With r2SCAN meta-GGA, we obtain for an Au2Bi/Si(111) stack an interface energy per unit area of 0.54 J/m².
Calculations on amorphous Nd0.6B0.4O1.09N0.27/GaN with r2SCAN meta-GGA (remark: a learned potential made the glass) yield a volumetric mass density of the gate dielectric of 5.482 g/cm3 and an insulator's high-frequency relative permittivity ε_∞ of 3.812.
Calculations on PdGa on InGaAs2(001) with r2SCAN with HSE06 band edges (remark: this method failed its lab check) yield a barrier height Φ_Bn of 0.07 eV and a barrier height Φ_Bp of 0.45 eV.
With r2SCAN with HSE06 band edges, we obtain for an AuSn/Si(111) stack (remark: this method failed its lab check) a barrier height Φ_Bn of 0.82 eV and a barrier height Φ_Bp of 0.30 eV.
With r2SCAN+rVV10, we obtain for Si(100) (Fd-3m) on a ZnGeAs2(100) (I-42d) substrate, coincidence cell 2 an interface separation work (W_sep) of 1.55 J/m², a shortest interatomic distance across the interface of 2.39 Å and an interfacial dipole step Δ_dip of -0.37 eV.
With HSE06+SOC, we obtain for CdTe/Hg0.0625Mg0.9375Te on CdTe(001) a ΔE_c (second layer relative to the first layer) of 0.862 eV, a ΔE_v (first layer relative to the second layer) of 0.553 eV, a theoretical bandgap of the first layer of 1.266 eV and a theoretical bandgap of the second layer of 2.682 eV.
With r2SCAN meta-GGA, we obtain for a CoSi/Cd2SeTe(001) stack an interface energy per unit area of 1.90 J/m².
With r2SCAN+rVV10 with HSE06 band edges, we obtain for an InGaO3(0001) (P63/mmc)/Li2O(111) (Fm-3m) stack a ΔE_v (film relative to the substrate) of -2.98 eV and a ΔE_c (film relative to the substrate) of -6.35 eV.